{"formula": "KZn2InSe4", "sg": "I222", "xc": "DFT-r2SCAN", "formation energy [eV/atom]": -0.8}
{"formula": "BaSrSTe", "sg": "R3m", "xc": "DFT-PBEsol", "formation energy [eV/atom]": -1.9}
{"formula": "ZrTaSi", "sg": "P4/nmm", "xc": "DFT-r2SCAN", "formation energy [eV/atom]": -0.8}
{"formula": "SrPdO3", "sg": "P6_322", "xc": "DFT-r2SCAN", "formation energy [eV/atom]": -1.6}
{"formula": "ZnIn2SnN4", "sg": "I-4", "xc": "MACE-MPA-0 (machine-learned potential)", "formation energy [eV/atom]": 0.0}
{"formula": "ordered Sn0.5Ge0.5As", "sg": "I-42d", "xc": "DFT-PBEsol", "formation energy [eV/atom]": 0.1}
{"formula": "Ni2PtPd", "sg": "P4/mmm", "xc": "optB88-vdW", "formation energy [eV/atom]": 0.0}
{"formula": "La3GaC", "sg": "Pm-3m", "xc": "DFT-r2SCAN", "formation energy [eV/atom]": -0.4}